DFT results

formula & space group & case & theory & remark & result \\
\hline
NbW3Se8 & Imm2 & at 6 GPa & LDA & doubtful & N(E) within ~0.4 eV of EF 0.261 states/eV per atom \\
Fe2CoNi & P4/mmm & - & PBEsol & - & N(E) within ~0.4 eV of EF 1.079 states/eV per atom; spin polarisation of the electronic states near the Fermi level -68.49 %; maximum spin magnetic moment on a single atom 2.720 μB \\
Nb3MoS7Se & P3m1 & - & r2SCAN & doubtful & N(E) within ~0.4 eV of EF 0.519 states/eV per atom \\
VMoGe4 & P21/m & -3% uniaxial strain along [100], other dimensions held & PBEsol & - & N(E) within ~0.4 eV of EF 0.422 states/eV per atom; energy difference ΔE with respect to the unstrained lattice 12.95 meV/atom; longitudinal stress in uniaxial tension (+) or compression (−) -9.148 GPa \\
Ti3Zr2HfN6 & Cm, No. 8 & +1.5% equibiaxial strain in (001) & SCAN & - & N(E) within ~0.4 eV of EF 0.380 states/eV per atom \\
Nb2Zr4C3N3 & P3m1, No. 156 & - & TPSS & - & N(E) within ~0.4 eV of EF 0.297 states/eV per atom \\
TaWS4 & P2/m, No. 10 & - & LDA & - & N(E) within ~0.4 eV of EF 0.438 states/eV per atom \\
Ag9Pd5 & P3m1 & on the lattice of Ag9In5 & vdW-DF-C09 & doubtful & N(E) within ~0.4 eV of EF 0.668 states/eV per atom \\
Co4B3 & C2/c & +3% biaxial strain in the (100) plane & PBEsol & - & N(E) within ~0.4 eV of EF 0.956 states/eV per atom; spin polarisation of the electronic states near the Fermi level -23.50 %; maximum spin magnetic moment on a single atom 0.353 μB \\
Al2Nb3Hf3C4 & P-3m1, No. 164 & -1.5% [0001] uniaxial strain & revPBE & - & N(E) within ~0.4 eV of EF 0.321 states/eV per atom \\
NbTi3Hf2N6 & C2/m, No. 12 & +2% equibiaxial strain in (001) & PBEsol & - & N(E) within ~0.4 eV of EF 0.422 states/eV per atom; energy difference ΔE with respect to the unstrained lattice 15.36 meV/atom; mean in-plane normal stress in the tension-positive convention 11.82 GPa \\
ZnSn2CuO4 & P4/nmm, No. 129 & in the CdSn2ZnO4 lattice & optB86b-vdW & doubtful & N(E) within ~0.4 eV of EF 0.230 states/eV per atom; spin polarisation of the electronic states near the Fermi level -8.57 %; maximum spin magnetic moment on a single atom 0.174 μB \\
Al6V3Hf3C10 & P-3m1, No. 164 & -2.25% biaxial strain parallel to (0001), zero out-of-plane strain & PBE & - & N(E) within ~0.4 eV of EF 0.220 states/eV per atom \\
Nb3VO8 & Cmmm & - & optB88-vdW & not the ground state & N(E) within ~0.4 eV of EF 0.492 states/eV per atom; spin polarisation of the electronic states near the Fermi level 28.28 %; maximum spin magnetic moment on a single atom 1.960 μB \\
Mo2V2Ge3Si5 & Amm2, No. 38 & - & optB88-vdW & - & N(E) within ~0.4 eV of EF 0.380 states/eV per atom \\
Pd2Pt & Fmmm, No. 69 & - & LDA (VWN) & doubtful & N(E) within ~0.4 eV of EF 1.626 states/eV per atom \\
Nb3Ta3C2N4 & Cm, No. 8 & pressure: 2.5 GPa & PBEsol & - & N(E) within ~0.4 eV of EF 0.332 states/eV per atom \\
Sc2YAs3 & P4/mmm, No. 123 & - & PBEsol & - & N(E) within ~0.4 eV of EF 0.140 states/eV per atom \\
W3HfC2 & P6_3/mmc, No. 194 & +2% equibiaxial strain in (0001) & WC & - & N(E) within ~0.4 eV of EF 0.773 states/eV per atom; energy difference ΔE with respect to the unstrained lattice 12.81 meV/atom; mean in-plane normal stress in the tension-positive convention 7.270 GPa \\
Ni8GeSi7 & Pm & +4.5% uniaxial strain along [100], other dimensions held & r2SCAN & - & N(E) within ~0.4 eV of EF 0.275 states/eV per atom; longitudinal stress in uniaxial tension (+) or compression (−) 11.46 GPa \\
cobalt digermanide & Cmce, No. 64 & - & PBEsol & - & N(E) within ~0.4 eV of EF 0.406 states/eV per atom \\
Nb5TaAs2P4 & Imm2, No. 44 & -0.5% [001] uniaxial strain & SCAN & - & N(E) within ~0.4 eV of EF 0.227 states/eV per atom \\
VMoNb2O8 & Pm, No. 6 & -2% [100] uniaxial strain & BLYP & - & N(E) within ~0.4 eV of EF 0.531 states/eV per atom; spin polarisation of the electronic states near the Fermi level 18.70 %; maximum spin magnetic moment on a single atom 1.126 μB \\
InB2N3 & R32, No. 155 & - & LDA & - & N(E) within ~0.4 eV of EF 0.279 states/eV per atom \\